First-principles data

O interstitial in amorphous InGaZnO4 (cooling rate 3 K/ps), charge 0, as a peroxide ion, with O bonded to Ga at 2.02 Å, In at 2.22 Å, and O bonded to In at 2.16 Å, In at 2.24 Å by DFT (r2SCAN) (remark: a learned potential made the glass) => O–O bond distance 1.482 Å, harmonic frequency of the defect's highest localized mode with the host clamped 874 cm⁻¹, average Bader effective charge of the O in question -0.70 e
gaseous Mo(NtBu)2(OH), name: bis(tert-butylimido)(hydroxo)molybdenum by ωB97X-D3(BJ) => net Hirshfeld charge on the Mo atom 0.69 e, Hirshfeld charge on each tert-butylimido ligand -0.23 e, Hirshfeld partial charge of the OH fragment -0.23 e, Hirshfeld ρs(Mo) 1.00, Hirshfeld spin population on each tert-butylimido ligand -0.01, integrated spin density on the OH ligand (Hirshfeld partitioning) 0.02
12-formula-unit anatase TiO2 cell containing 2 La_Ti and 1 oxygen vacancy (V_O), lowest-energy config. found, stress σ = 0, s.g. P1, ideal anatase axes a ≤ b by DFT (LDA) (remark: the same calculation in r2SCAN+rVV10 missed its lab check; the anatase cell is partly reconstructed) => soft-mode wavenumber along a 312 cm⁻¹, b-axis soft-mode frequency 295 cm⁻¹, c-axis soft-mode frequency 296 cm⁻¹, soft-mode share of the a-axis lattice permittivity 0.06, Δε_soft/ε_ion along b 0.07, fraction of the c-axis ionic permittivity due to the soft mode 0.12
bcc-Mo(110)/hcp-Ti(0001)/bcc-Mo(110) trilayer with 2 atomic layers of Ti, stacking listed from the bottom, 15:14:15 coincidence supercell, up to 0.9% strain, close-packed rows aligned by DFT (PBEsol) (remark: the same calculation in r2SCAN missed its lab check; an idealized interface; a layer is distorted or partly rebuilt) => work of adhesion between the Ti and the upper Mo 5.17 J/m^2
bare Cu(111), Cl atom (bonded to Mo, and to Cu of the surface; one of 2 alike) of intact adsorbed MoOCl4, coverage 1.14 per nm² by RPBE ΔSCF on r2SCAN+rVV10 geometries (remark: its lab check passed, but had no case like this; at best metastable, as a reacted form is lower) => binding energy of the Cl 2p3/2 photoemission line (zero at the Fermi level, calibrated using one measured line) 198.58 eV
amorphous ternary oxide containing indium and gallium in a mole ratio of 1 to 1, In atom (bonded to 4 O; to 5 O without the defect; 3.63 Å from the defect) at interstitial H (charge +1; as a hydroxyl; nearest metals Ga at 2.4 Å, In at 2.7 Å, Ga at 3.0 Å, Ga at 3.0 Å and In at 3.1 Å) by HSE06 on r2SCAN geometries (remark: such values missed their lab check, which had only other elements; a learned potential made the glass; the sign means little, as η is near 1) => C_Q(¹¹⁵In) -292 MHz
gas-phase reaction InCl2(NHtBu) → InCl2(NH2) + Me2C=CH2 by ωB97M(2)//PBE0-D3(BJ) (remark: not checked against measurements) => enthalpy of activation, ΔH‡, at T = 298 K for one step 290.5 kJ/mol
CH3CH2CHC on Al-terminated gamma-TiAl(110) by optB88-vdW//rev-vdW-DF2 (remark: the same calculation in rev-vdW-DF2 missed its lab check) => formation energy w.r.t. CH4(g) + H2(g) 3.04 eV
gaseous Mo(iPrCp), name: (isopropylcyclopentadienyl)molybdenum by binary-encounter-Bethe (BEB) theory on Hartree-Fock orbitals with an ωB97M-V threshold (remark: not checked against measurements; Hartree-Fock's electronic state may differ from DFT's) => Maxwell-averaged electron ionisation rate coefficient ⟨σv⟩ at Te = 2 eV 2.4e-15 m³/s, Maxwell-averaged electron ionisation rate coefficient ⟨σv⟩ at Te = 3 eV 1.1e-14 m³/s, Maxwell-averaged electron ionisation rate coefficient ⟨σv⟩ at Te = 5 eV 4.7e-14 m³/s, Maxwell-averaged electron ionisation rate coefficient ⟨σv⟩ at Te = 10 eV 1.9e-13 m³/s
cubic elemental rhodium (Fm-3m), I_i migration, I displaces a lattice Rh atom and takes its site en route, I2 pressure of 1 bar, dilute-solution approximation, compound formation neglected by RPBE + harmonic transition-state theory on rescaled r2SCAN geometries and vibrations (remark: not checked against measurements; the small cell strains the interstitial, raising its energy; the small cell strains the saddle, raising its energy; one saddle of the network is mostly a move of host atoms, with an assumed prefactor; the barrier differs much at the rougher settings that chose the path) => log10 permeability in atoms/(m·s) at 100 °C -100.4, log10 permeability in atoms/(m·s) at 400 °C -47.6, log10 permeability in atoms/(m·s) at 800 °C -23.1
β-Si3N4 (P63/m), interstitial Ti, charge +1, spin 3/2, about S6 symmetry, nucleus: Ti with 6 N at 2.43 Å, part of the defect and with the most spin by r2SCAN on HSE06 geometries (remark: not checked against measurements) => quadrupole coupling constant eQV_zz/h for titanium-47 19.7 MHz
diamond cubic elemental silicon (Fd-3m), S–N defect pair (S_Si–N_Si), charge 0, C3v symmetry, atom: the defect's N, with 3 Si as neighbours by DFT (r2SCAN) => on-site IFC along the stiffest principal axis (rest of the lattice fixed) 19.1 eV/Å², intermediate principal value of the onsite force-constant tensor Φii (all other atoms clamped) 19.1 eV/Å², on-site IFC (softest axis, other atoms fixed) 6.16 eV/Å²
3C-SiC (F-43m), Al on Si's site, charge -1, no free-carrier scattering, 1e20 defects/cm³ by PBEsol (partly with r2SCAN force constants) + T-matrix and Boltzmann transport (remark: the same calculation in r2SCAN missed its lab check on dopants that give free carriers; the defect's scattering is probably a little low) => average inverse phonon lifetime due to defects at 2 THz 0.014 ns⁻¹, average inverse phonon lifetime due to defects at 3 THz 0.067 ns⁻¹, average inverse phonon lifetime due to defects at 4 THz 0.24 ns⁻¹, average inverse phonon lifetime due to defects at 6 THz 2.5 ns⁻¹, average inverse phonon lifetime due to defects at 8 THz 18 ns⁻¹, average inverse phonon lifetime due to defects at 12 THz 16 ns⁻¹
a-Al2O3 (7.2 OH/nm²), reaction O-H* + Mo(MeCp)(CO)2(NO) → O-Mo(CO)2(NO)* + MeCpH (Mo(MeCp)(CO)2(NO) = dicarbonyl(methylcyclopentadienyl)(nitrosyl)molybdenum), surface cell area 1.11 nm², p = 10 Pa by transition-state theory on optB88-vdW//r2SCAN+rVV10 (remark: r2SCAN+rVV10 missed its lab check on sticking probabilities; a higher saddle may lie on the way; crowded by its periodic images; one patch of a glass that a learned potential made; the slab has a lower form; with estimated vibrations) => common logarithm of the net per-site reaction rate in s⁻¹ at 150 °C, competition from other reactions ignored -3.6, common logarithm of the net per-site reaction rate in s⁻¹ at 250 °C, competition from other reactions ignored -2.5, common logarithm of the net per-site reaction rate in s⁻¹ at 350 °C, competition from other reactions ignored -2.1, common logarithm of the net per-site reaction rate in s⁻¹ at 450 °C, competition from other reactions ignored -2.0
tetragonal (P42/nmc) Hf0.5Zr0.5O2 with In on 12.5% of the cation sites and Ta on 12.5% of the cation sites, stress-free, one quasi-random Hf12Zr12In4Ta4O64 cell by DFT (LDA) (remark: not checked against measurements) => min(apc, bpc, cpc) 5.024 Å, second-longest pseudocubic lattice parameter 5.034 Å, max(apc, bpc, cpc) 5.150 Å
wurtzite Al0.67Sc0.33N with Be on 2.08% of the cation sites and O on 2.08% of the anion sites, zero stress, single Al31Sc16BeN47O SQS, monodomain state by hybrid DFT (HSE06) (remark: the same calculation in r2SCAN+rVV10 missed its lab check) => piezoelectric tensor component d33 22.9 pm/V, piezoelectric tensor component d31 -8.1 pm/V, piezoelectric tensor component d15 -2.1 pm/V, substrate-clamped piezoelectric response d33,f along c 12.57 pm/V